With DFT (PBE), we obtain for Hf3ZrO8 in #1 a wavenumber of the lowest-lying optical phonon at the Brillouin zone centre (negative if imaginary) of 108.4 cm-1.
With DFT (PBE), we obtain for GaAlN2 in #156 (-2.4% biaxial strain in the (0001) plane, other dimensions held) a wavenumber of the lowest-lying optical phonon at the Brillouin zone centre (negative if imaginary) of 176.4 cm-1.
Calculations on WC-type TaAs (-1.5% biaxial strain in the (0001) plane) with DFT (PBE) yield a wavenumber of the lowest-lying optical phonon at the Brillouin zone centre (negative if imaginary) of 239.0 cm-1.
Calculations on Y2Ga3N5 in #139 with DFT (PBEsol) yield a wavenumber of the lowest-lying optical phonon at the Brillouin zone centre (negative if imaginary) of -291.7 cm-1.